Calculations on Ti(CH3C(CH3)O) adsorbed on N/Ti-terminated TiN(100) with rev-vdW-DF2 yield a shortest bond from adsorbate Ti to surface N of 1.93 Å, a shortest bond from adsorbate Ti to surface Ti of 2.83 Å, a shortest bond from adsorbate O to surface Ti of 2.06 Å, a Ti-C bond length within the adsorbate of 2.12 Å, a longest C-C bond length within the adsorbate of 1.52 Å and a Ti-O bond length within the adsorbate of 1.90 Å.